First-principles data

[ωB97M-V//PBE0-D3(BJ)] gas-phase reaction WO2Br2 → WOBr2 + O (remark: not checked against measurements; unsure, as CCSD(T) disagrees; a ground state's spin is unsure): reaction enthalpy at 298 K = 650.5 kJ/mol
[HSE06] near-interfacial (V_O + NH) defect in a-SiO2/a-InGaZnO4 heterostructure model 2, 0.5 Å into the amorphous InGaZnO4 from interface 1 (remark: one site in one model; one charge is only metastable; the glass itself may hold the carrier; the passivant doesn't stay bonded at the defect; includes a wider rearrangement of the stack; an unsure charge correction; this method missed its lab check): defect level (+4/+3) above EV of a-InGaZnO4 = -0.37 eV
[r2SCAN ΔSCF on r2SCAN+rVV10 geometries] α-cristobalite SiO2(101) surface with 4.9 single silanol groups per nm², C atom (in C7H19HfN2O; bonded to 2 H, N and C; one of 2 alike) of the adsorbed product of the step O-Hf(NEtMe)3* + MeOH → O-Hf(NEtMe)2(OMe)* + HNEtMe (earlier: Hf(NEtMe)4 binds at O-H and loses NEtMe as HNEtMe), coverage 0.61 per nm² (remark: its lab check passed, but had no case like this; the product may have lower forms): C 1s core-level binding energy (CLBE, from the surface's pre-adsorption vacuum level, aligned to one measured peak) = 290.53 eV
[rev-vdW-DF2] SiH3N(CH3)2 adsorbed on Si-terminated C54-TiSi2(111) (remark: this method missed its lab check; some starts fell apart, so it may be short-lived): E_ads (negative if bound) = -1.03 eV, formation energy (gas-phase reference states: CH4, NH3, SiH4, H2) = 0.59 eV